[PBEsol] Al2In3Sb5 in R3m, #160, (11-20) surface, 4.5-Å-thick slab: calculated lowest direct band-gap energy E_dir = 1.343 eV
[HSE06+D3] AsSe2 in C2/m, #12, nanosheet, layer count 2: calculated lowest direct band-gap energy E_dir = 1.921 eV
[HSEsol] ZnBeS2, thin (010)-oriented layer, thickness ≈ 12 Å, indexed as {10-10} in the underlying hexagonal cell, Se substituted for the outermost S: calculated lowest direct band-gap energy E_dir = 3.730 eV
[HSEsol] NaCaClBr2 in Cmcm, (100) surface, 4.1 Å film: calculated lowest direct band-gap energy E_dir = 5.130 eV
[r2SCAN] LaRhAsF in P4/nmm, (101) surface, 3.6 Å film (remark: doubtful: the gap is so narrow that the bands may be crossed or inverted): calculated lowest direct band-gap energy E_dir = 0.606 eV
[r2SCAN] NiFr2Cl6 in Fm-3m, #225, (110) surface, 3.6-Å-thick slab: calculated lowest direct band-gap energy E_dir = 1.229 eV
[HSEsol] C3N2H4I in C2/m, #12: calculated lowest direct band-gap energy E_dir = 3.843 eV
[HISS] LaO2 in Amm2, #38, (010) surface, 3.7-Å-thick slab: calculated lowest direct band-gap energy E_dir = 4.440 eV
[TASK] phosphonium bromide (PH4Br) in P4/nmm, #129, nanosheet, layer count 3: calculated lowest direct band-gap energy E_dir = 4.895 eV
[HISS] Bi2Sr2O2S3 in C2/m, #12, (010) surface, 7.9-Å-thick slab: calculated lowest direct band-gap energy E_dir = 3.300 eV
[LDA] AuScBaTe3 in Cmcm, #63, (110) surface, 4.2-Å-thick slab (remark: doubtful: the cells may differ in a second way, such as a distortion that only some of them made, so their differences needn't come from the stated change): calculated lowest direct band-gap energy E_dir = 0.484 eV
[r2SCAN+D3(BJ)] W4MoS6Te4 in Cm, sheet, 1 layer: calculated lowest direct band-gap energy E_dir = 1.512 eV